Calculated properties

## tetragonal PaFeAsN in P4/nmm
DFT-r2SCAN results
electronic DOS at the Fermi energy: 0.20 per eV per atom

## tetragonal LaFeAl5 in P4/mmm
DFT-r2SCAN results
reflection dip wavelength λ_dip: 460 nm
R at the reflectance dip: 53 %

## trigonal Ba3CoRu2O9 in P-3m1
DFT-HSE06 results
magnitude of the largest Co magnetic moment within atomic spheres: 2.66 Bohr magnetons
magnitude of the largest Ru magnetic moment within atomic spheres: 1.56 Bohr magnetons
magnitude of the largest O magnetic moment within atomic spheres: 0.19 Bohr magnetons

## Ba2CuMgNi2F14 in P-1
r2SCAN+U results
Ba 5d projected DOS at the Fermi level (states/eV per Ba atom): 0.010
Cu 3d projected DOS at the Fermi level (states/eV per Cu atom): 0.41
Ni 3d projected DOS at the Fermi level (states/eV per Ni atom): 0.66
F 2p projected DOS at the Fermi level (states/eV per F atom): 0.15

## CaNiPdSi2 in I-4m2
DFT-r2SCAN results
reflection dip wavelength λ_dip: 470 nm
R at the reflectance dip: 40 %

## hexagonal BaTl2 in P6_3/mmc
DFT-r2SCAN results
small-sphere absorption in water over the 400–700 nm range: 19 μm²/μm³
small-sphere absorption in water over the 700–1350 nm range: 2.9 μm²/μm³

## orthorhombic TaVB2 in Amm2
DFT-r2SCAN results
elastic stiffness C11: 617 GPa
elastic stiffness C12: 161 GPa
elastic stiffness C13: 116 GPa
elastic stiffness C22: 522 GPa
elastic stiffness C23: 159 GPa
elastic stiffness C33: 607 GPa

## melilite-type La2Be2GeO7
DFT-r2SCAN results
per-atom electron population of the occupied Ge(4p) states: 1.0
VBM-referenced center of mass of the occupied Ge 4p partial DOS: -4.40 eV
per-atom electron population of the occupied O(2p) states: 4.9
VBM-referenced center of mass of the occupied O 2p partial DOS: -2.22 eV

## tetragonal Y2FeAu in P4/mmm
DFT-r2SCAN results
Vzz at the Y nucleus: -0.02 ×10²¹ V/m²
Vzz at the Fe nucleus: -7.98 ×10²¹ V/m²
asymmetry parameter of the electric field gradient at Fe: 0.00

## monoclinic Fe3Ni7 in C2/m
DFT-r2SCAN results
resistivity × MFP, worst axis: 12.4 ×10⁻¹⁶ Ω m²
current spin polarization: 81 %

## rhombohedral Sn3IrS8 in R-3m
r2SCAN+rVV10 results
CIE L*: 58
CIELAB a*: 2
CIELAB yellow-blue coordinate b*: -7
C* value in CIELAB color space: 7

## trigonal CdMn2Cl6 in P-31m
r2SCAN+U+rVV10 results
magnetic moment: 0.00 μB/atom